First-principles data

crystal, space group, case, theory, remark, result, expt.
WMoS3Se, Pm, "2D sheet, 1 layer", optB86b-vdW, doubtful, electron effective mass 0.49 mₑ, -
Na2PtH4, I4/mmm, -, PBE, -, average high-frequency dielectric constant 3.457; n∞ (orientational average) 1.859; birefringence n∥ − n⊥ relative to the optic axis -0.039, -
In4AlN2Sb3, R3m, "(11-20) surface, 8.3 Å film", PBE, -, ionization energy 4.49 eV, -
MgZn3S2Se2, P3m1, "(11-20) surface, 8.0 Å film", PBE, -, mean NN distance 2.368 Å; z_max − z_min of the slab's atomic positions 6.768 Å; separation of the closest pair of atoms 2.269 Å, -
LiGeNbO5, Pnma, "neutral missing O atom (site 1 of 4), 32-atom cell", BLYP, -, calculated largest Eg near the Fermi energy 2.717 eV; calculated ε(lowest unoccupied) − ε(highest occupied) 2.717 eV, -
ZrTaMo, Cmmm, "(010) surface, 6.9 Å film", WC, -, calculated band gap 0.00 eV, -
Te5Se, P2, -, PBE+D3(BJ), -, calculated largest Eg near the Fermi energy 0.248 eV; calculated ε(lowest unoccupied) − ε(highest occupied) 0.248 eV, -
tetragonal zircon BiVO4, I41/amd, -, PBE, -, formation enthalpy -2.00 eV per atom, -
CdZn3O4, P3m1, "neutral O vacancy (site 2 of 4), 32-atom cell, from the pure elements", PBE, doubtful: it includes the strain energy of another functional's geometry, energy of formation 3.48 eV, -
GeSi2, C2/m, "neutral missing Ge atom (next to 3 Ge and 1 Si), 72-atom cell", r²SCAN, -, calculated ε(lowest unoccupied) − ε(highest occupied) 0.000 eV, -
Sb2Te3, R-3m, -, LDA, -, formation enthalpy -0.13 eV per atom, "formation enthalpy = -56.5 kJ/mol (rhombohedral, 298 K)"
CoPt2Ni, Pmmm, "(1 1 0) surface, 6.4 Å film", PBE, -, total magnetic moment per atom 0.88 Bohr magnetons per atom, -
Tl2Ga2SSe3, P3m1, "P-on-Se substitution (site 2 of 3), 8.33% P", PBE+D3(BJ), "doubtful: the moment doesn't fit the electron count, so bands are partly filled on this k-mesh", total spin magnetic moment of the cell 0.555 μ_B; maximum spin magnetic moment on a single atom 0.048 μ_B, -
ZrTiPt2Se4Te4, -, 2D sheet, rSCAN, doubtful: it includes the strain energy of another functional's geometry, alloy formation energy referenced to the corresponding TiPtSe2Te2 and ZrPtSe2Te2 sheets 3.333 meV/atom, -
Os2P2NCl, Pc, -, LDA, -, Hill shear modulus 123.6 GPa; VRH Young's modulus 311.6 GPa, -
Bi2Te2Se, R-3m, "2D sheet, 1 layer", PBE+D4, -, electron effective mass 0.10 mₑ, -
ZrSiTe, P4/nmm, "(1 0 0) surface, 9.2 Å film", PBEsol, -, γ_surf 1.61 J/m², -
ZnHgTe2, P-4m2, -, PBE, -, volume per atom 33.4 Å³ per atom, -
TiVO4, I-4m2, "(1 0 0) surface, 5.6 Å film", PBEsol, -, γ_surf 0.66 J/m², -
In2TeSe, Cm, "2D sheet, 1 layer", r2SCAN+D3(BJ), -, cleavage energy Ecl 0.23 J/m², -
HfWO4, P4/mmm, "(1 0 1) surface, 11.4 Å film", PBEsol, -, γ_surf 1.06 J/m², -
Hf2ZrTiO8, P2, -, PBE, -, static dielectric constant ε0 23.0, -
Lu3ScS4, Pm-3m, -, PBE, -, longitudinal wave velocity of the polycrystalline aggregate 4.622 km/s; shear sound speed (polycrystalline) 2.454 km/s; elastic Debye temperature θD 305.2 K, -
FeB-type HfSi, Pnma, "(1 0 0) surface, 3.4 Å film", PBEsol, -, WF 3.24 eV, -